First-principles data

| formula | symmetry | system | method | remark | average carrier speed at the Fermi level [×10⁵ m/s] |
|---|---|---|---|---|---|
| L11 PtCu | - | after r2SCAN structural relaxation | LAK | - | 8.86 |
| Cr3Si-type Zr3Hg | - | after r2SCAN structural relaxation | DFT-r2SCAN | - | 4.18 |
| NaSi6 | Cmcm | r²SCAN geometry, a < b < c setting | LAK | - | 7.25 |
| PdBi | P21/c | r²SCAN geometry, a < c < b setting | DFT-PBEsol | - | 6.65 |
| Mo2RuB2 | Pnnm | r2SCAN structure, axes c < a < b | DFT-r2SCAN | - | 3.21 |
| orthorhombic Pt3Si | - | r²SCAN meta-GGA geometry, axes labelled b, a, c from longest to shortest | DFT-r2SCAN | - | 4.84 |
| NbSiAs | P4/nmm | after r2SCAN structural relaxation | DFT-PBEsol | - | 4.19 |
| LiIrAl2 | Fm-3m | after r2SCAN structural relaxation | DFT-HSE06 | - | 10.3 |
| Rb | Im-3m | r2SCAN structure | LAK | - | 8.02 |
| La3Sn5 | Cmcm | r2SCAN structure, axes b < a < c | LAK | - | 3.57 |
| YRh3C | Pm-3m | r2SCAN structure | DFT-PBEsol | - | 5.36 |
| YRh2Si | P63/mmc | after r2SCAN structural relaxation | DFT-HSE06 | - | 6.01 |
| Y3PbC | Pm-3m | after r2SCAN structural relaxation | DFT-r2SCAN | - | 4.60 |
| Pt2In3 | P-3m1 | after r2SCAN structural relaxation | DFT-HSE06 | - | 12.3 |
| LiMgAuSn | F-43m | after r2SCAN structural relaxation | DFT-r2SCAN | the lattice has imaginary phonons at 295 K in one or more functionals | 9.74 |
| Pd5B2 | C2/c | r²SCAN geometry, b < c < a setting | DFT-r2SCAN | - | 5.54 |
| La3Ni2B2N3 | I4/mmm | after r2SCAN structural relaxation | DFT-r2SCAN | - | 5.38 |
| hafnium dodecaboride | Fm-3m | after r2SCAN structural relaxation | DFT-PBEsol | - | 11.5 |
| Y5Pd2In4 | Pbam | r2SCAN structure, axes c < a < b | DFT-PBEsol | - | 3.34 |
| YRh2B2C | I4/mmm | r2SCAN structure | LAK | - | 6.10 |
| Cs7O | P-6m2 | after r2SCAN structural relaxation | DFT-r2SCAN | - | 3.76 |
| epsilon-hafnium dihydride | - | after r2SCAN structural relaxation | LAK | - | 6.51 |
| Hf5NiSn3 | P63/mcm | after r2SCAN structural relaxation | LAK | - | 3.39 |
| W2NiB2 | Immm | r2SCAN structure, axes a < b < c | DFT-HSE06 | - | 5.22 |
| SrMg | Pm-3m | after r2SCAN structural relaxation | DFT-PBEsol | - | 5.82 |
| nickel digermanide | Cmce | crystal structure from r²SCAN, lattice constants ordered c < b < a | DFT-r2SCAN | - | 7.13 |
| CrB-type HfAl | - | r²SCAN geometry, a < c < b setting | DFT-HSE06 | - | 7.03 |
| HfCoP | Pnma | relaxed using the r2SCAN functional, b the shortest axis and c the longest | LAK | its Fermi surface is small, so slight doping could change this greatly | 2.67 |
| SrCdGe | Pnma | relaxed using the r2SCAN functional, b the shortest axis and c the longest | LAK | its Fermi surface is small, so slight doping could change this greatly | 3.27 |
| CaZnSn | P63mc | after r2SCAN structural relaxation | DFT-PBEsol | - | 6.05 |
| Nb2Se | C2/m | r2SCAN structure, axes b < c < a | DFT-PBEsol | - | 3.02 |
| Pt5ZnP | P4/mmm | r2SCAN structure | DFT-HSE06 | - | 7.10 |